- CaCu2O4 (Pmna): HSE12s calculated width of the largest electronic gap close to E_F 2.924 eV, calculated energy of the lowest unoccupied state relative to the highest occupied state 2.924 eV
- CsKZn2As2 (P-3m1), (11-20) surface, 6.3 Å film: DFT (PBEsol) valence band maximum below the vacuum level 3.7 eV
- Rb₂IrO₂F₄ (C2/m): DFT (PBEsol) calculated electronic band gap 0.0 eV
- (010)-oriented InGa₃P₂As₂ surface (Cm), 4.0 Å slab: DFT (PBEsol) valence band maximum below the vacuum level 5.3 eV